Simulation summary

compound; symmetry; case; method; net spin moment [μ_B/atom]
CoAgAl2; P4/mmm, No. 123; under uniaxial strain of -1% in the [001] direction; LDA; 0.1